Simulation summary

Within r2SCAN+SOC, ReRbKBr6 in F-43m (remark: not the ground state; doubtful: it includes the strain energy of another functional's geometry) is found to have an alloy formation enthalpy from the Fm-3m parent compounds Rb2ReBr6 and K2ReBr6 of 0.559 meV per atom.